{"compound": "MoB2S4", "space_group": "P-6", "method": "r2SCAN+rVV10", "ρ [g/cc]": 3.61, "formation energy with respect to competing phases [meV per atom]": 30, "cohesive energy [eV atom⁻¹]": 5.09}
{"compound": "PbBi2Ta2O9", "space_group": "Cmc21", "method": "DFT (r2SCAN)", "ρ [g/cc]": 9.59, "formation energy with respect to competing phases [meV per atom]": 6, "cohesive energy [eV atom⁻¹]": 5.75}
{"compound": "LaPd3Pt2", "space_group": "P6/mmm", "method": "DFT (r2SCAN)", "ρ [g/cc]": 12.64, "cohesive energy [eV atom⁻¹]": 5.26, "DOS(EF) [per eV per atom]": 0.788}
{"compound": "Li2BeMo2Si3N8", "space_group": "P63/mmc", "method": "r2SCAN+rVV10", "ρ [g/cc]": 4.69, "formation energy with respect to competing phases [meV per atom]": -5, "cohesive energy [eV atom⁻¹]": 5.69}
{"compound": "GaIr4Te4Zn", "space_group": "P-3m1", "method": "DFT (r2SCAN)", "ρ [g/cc]": 10.51, "formation energy with respect to competing phases [meV per atom]": 221, "cohesive energy [eV atom⁻¹]": 4.34, "DOS(EF) [per eV per atom]": 0.28}
{"compound": "In2NaPd", "space_group": "Fm-3m", "method": "DFT (r2SCAN)", "ρ [g/cc]": 7.59, "formation energy with respect to competing phases [meV per atom]": 106, "cohesive energy [eV atom⁻¹]": 2.82, "DOS(EF) [per eV per atom]": 0.29}
{"compound": "B16ReZr7", "space_group": "P6/mmm", "method": "DFT (r2SCAN)", "ρ [g/cc]": 6.89, "formation energy with respect to competing phases [meV per atom]": 83, "cohesive energy [eV atom⁻¹]": 7.01, "DOS(EF) [per eV per atom]": 0.21}
{"compound": "Ni5Ge2Si", "space_group": "I4/mmm", "method": "DFT (r2SCAN)", "ρ [g/cc]": 7.34, "formation energy with respect to competing phases [meV per atom]": 260, "cohesive energy [eV atom⁻¹]": 4.57, "DOS(EF) [per eV per atom]": 0.63}
{"compound": "Ga8Sb3Se8", "space_group": "P-3", "method": "r2SCAN+D4", "ρ [g/cc]": 4.93, "formation energy with respect to competing phases [meV per atom]": 28}
{"compound": "N3Ta2W", "space_group": "P-62m", "method": "DFT (r2SCAN)", "ρ [g/cc]": 14.52, "formation energy with respect to competing phases [meV per atom]": 76, "cohesive energy [eV atom⁻¹]": 7.37, "DOS(EF) [per eV per atom]": 0.46}
{"compound": "CuLa8Te7", "space_group": "Fm-3m", "method": "r2SCAN+rVV10", "ρ [g/cc]": 6.47, "formation energy with respect to competing phases [meV per atom]": 17, "cohesive energy [eV atom⁻¹]": 5.08, "DOS(EF) [per eV per atom]": 0.69}
{"compound": "Cs5Cu3S8Sn2", "space_group": "P1", "method": "r2SCAN+rVV10", "ρ [g/cc]": 4.07, "formation energy with respect to competing phases [meV per atom]": 62, "cohesive energy [eV atom⁻¹]": 3.57}
{"compound": "C36 TaZn2", "method": "DFT (r2SCAN)", "ρ [g/cc]": 11.87, "formation energy with respect to competing phases [meV per atom]": -33, "cohesive energy [eV atom⁻¹]": 3.76, "DOS(EF) [per eV per atom]": 0.30}
{"compound": "Sc5Te4Se4", "space_group": "C2/m", "method": "r2SCAN+rVV10", "ρ [g/cc]": 5.02, "formation energy with respect to competing phases [meV per atom]": 48, "cohesive energy [eV atom⁻¹]": 4.84, "DOS(EF) [per eV per atom]": 0.18}
{"compound": "Mg6ScZr5N12", "space_group": "P2/m", "method": "DFT (r2SCAN)", "ρ [g/cc]": 4.95, "formation energy with respect to competing phases [meV per atom]": 46, "cohesive energy [eV atom⁻¹]": 5.72, "DOS(EF) [per eV per atom]": 0.21}
{"compound": "CoH2Th", "space_group": "P63/mmc", "method": "DFT (r2SCAN)", "ρ [g/cc]": 9.35, "cohesive energy [eV atom⁻¹]": 4.06, "DOS(EF) [per eV per atom]": 0.351}
{"compound": "Ni4AuGa3", "space_group": "Cmmm", "method": "DFT (r2SCAN)", "ρ [g/cc]": 10.66, "formation energy with respect to competing phases [meV per atom]": 53, "cohesive energy [eV atom⁻¹]": 4.10, "DOS(EF) [per eV per atom]": 0.55}
{"compound": "LiTa(BO3)2", "space_group": "R-3", "method": "DFT (r2SCAN)", "ρ [g/cc]": 5.15, "formation energy with respect to competing phases [meV per atom]": 61, "cohesive energy [eV atom⁻¹]": 6.62}
{"compound": "As7GePt4", "space_group": "R3", "method": "DFT (r2SCAN)", "ρ [g/cc]": 10.49, "formation energy with respect to competing phases [meV per atom]": 26, "cohesive energy [eV atom⁻¹]": 4.41, "DOS(EF) [per eV per atom]": 0.34}
{"compound": "Be4O7Zn3", "space_group": "Cmc21", "method": "DFT (r2SCAN)", "ρ [g/cc]": 4.69, "formation energy with respect to competing phases [meV per atom]": 50, "cohesive energy [eV atom⁻¹]": 5.17}
{"compound": "alpha-CoO6V2", "method": "r2SCAN+U+rVV10", "ρ [g/cc]": 4.39, "formation energy with respect to competing phases [meV per atom]": -14}
{"compound": "Mo3N6Zr", "space_group": "P63/mcm", "method": "DFT-PBEsol", "ρ [g/cc]": 7.51, "formation energy with respect to competing phases [meV per atom]": 16, "DOS(EF) [per eV per atom]": 0.36}
{"compound": "AlCo4Mn3", "space_group": "I4/mmm", "method": "DFT (r2SCAN)", "ρ [g/cc]": 7.79, "formation energy with respect to competing phases [meV per atom]": 45, "cohesive energy [eV atom⁻¹]": 4.25, "DOS(EF) [per eV per atom]": 0.52}
{"compound": "CaLi2OS", "space_group": "P63/mmc", "method": "r2SCAN+rVV10", "ρ [g/cc]": 2.20, "formation energy with respect to competing phases [meV per atom]": 41, "cohesive energy [eV atom⁻¹]": 4.45}